{"compound": "bare Al(111)", "system": "surface Al atom (bonded to 9 Al, and to W of the adsorbate; 0.2 Å above the adsorbate-free surface's top heavy atom) beside the adsorbed product of the step W(CO)5* → W(CO)4* + CO* (earlier: W(CO)6 dissociates at its bond to CO), coverage 0.91 per nm²", "method": "r²SCAN ΔSCF on r²SCAN+rVV10 geometries", "remark": "its lab check passed, but had no case like this; the product may have lower forms", "core-level Al 2p3/2 binding energy (from the Fermi level, calibrated to one measured line) [eV]": 72.75, "core-level Al 2p3/2 binding-energy shift (relative to the substrate's own line) [eV]": 0.10, "initial-state part of the Al 2p3/2 shift (relative to the substrate's own line) [eV]": 0.21, "final-state (screening) part of the Al 2p3/2 shift (relative to the substrate's own line) [eV]": -0.11}
{"compound": "clean β-Ga2O3(010) slab", "system": "Al atom (in CH3AlCl; bonded to C and Cl, and to 2 O of the surface) of reacted AlMe2Cl (split into CH3AlCl (on Ga and O) and CH3 (on Ga)), surface concentration Γ = 0.73 nm⁻²", "method": "PBEsol ΔSCF on r²SCAN+rVV10 geometries", "remark": "its lab check passed, but had no case like this; the surface is metastable, as it has a lower form; its calibration, in a metal, may not carry over; other products may be lower", "core-level Al 2p3/2 binding energy (from the vacuum level of the adsorbate-free surface, calibrated to one measured line) [eV]": 79.87}
{"compound": "bare TiN(100) surface", "system": "Al atom (in CH3Al; bonded to C, and to N of the surface) of the adsorbed product of the step AlMe2* → AlMe* + Me* (earlier: AlMe3 monomer dissociates at its bond to Me), surface concentration Γ = 0.86 nm⁻²", "method": "r²SCAN ΔSCF on r²SCAN+rVV10 geometries", "remark": "its lab check passed, but had no case like this; the program warned about the relaxation's electronic state; its calibration, in a metal, may not carry over; the product may have lower forms", "core-level Al 2p3/2 binding energy (from the Fermi level, calibrated to one measured line) [eV]": 72.29}
{"compound": "amorphous Al2O3 with 7.2 F per nm²", "system": "surface Al atom (bonded to F and 3 O; 1.5 Å below the adsorbate-free surface's top heavy atom) beside reacted SiHCl3 (split into Cl2HSi (on O) and Cl (on Al)), coverage 0.90 per nm²", "method": "r²SCAN ΔSCF on r²SCAN+rVV10 geometries", "remark": "its lab check passed, but had no case like this; one small patch, and a learned potential made the glass; the surface is metastable, as it has a lower form; its calibration, in a metal, may not carry over; other products may be lower", "core-level Al 2p3/2 binding energy (from the vacuum level of the adsorbate-free surface, calibrated to one measured line) [eV]": 81.01}
{"compound": "fluorinated m-HfO2(-111) at a coverage of 18.3 F atoms nm⁻²", "system": "Al atom (bonded to 2 C, and to F of the surface) of intact adsorbed AlEt3, surface concentration Γ = 0.76 nm⁻²", "method": "HSE06 ΔSCF on r²SCAN+rVV10 geometries", "remark": "its lab check passed, but had no case like this; the surface is metastable, as it has a lower form; partly dissociated, with a bond stretched by over 18%; its calibration, in a metal, may not carry over; a bond of the surface opens", "core-level Al 2p3/2 binding energy (from the vacuum level of the adsorbate-free surface, calibrated to one measured line) [eV]": 80.20}
{"compound": "amorphous SiO2 with 4.1 F atoms/nm²", "system": "Al atom (bonded to 3 Cl, and to O of the surface) of intact adsorbed AlCl3, surface concentration Γ = 0.69 nm⁻²", "method": "HSE06 ΔSCF on r²SCAN+rVV10 geometries", "remark": "its lab check passed, but had no case like this; one small patch, and a learned potential made the glass; the surface is metastable, as it has a lower form; its calibration, in a metal, may not carry over", "core-level Al 2p3/2 binding energy (from the vacuum level of the adsorbate-free surface, calibrated to one measured line) [eV]": 80.99}
{"compound": "bare AlN(10-10)", "system": "surface Al atom (bonded to 3 N, and to N of the adsorbate; level with the adsorbate-free surface's top heavy atom) beside reacted SiH3(NiPr2) (split into C6H16NSi (on Al and N) and H (on Al)), coverage 1.08 per nm²", "method": "PBEsol ΔSCF on r²SCAN+rVV10 geometries", "remark": "its lab check passed, but had no case like this; its calibration, in a metal, may not carry over; other products may be lower", "core-level Al 2p3/2 binding energy (from the vacuum level of the adsorbate-free surface, calibrated to one measured line) [eV]": 77.82}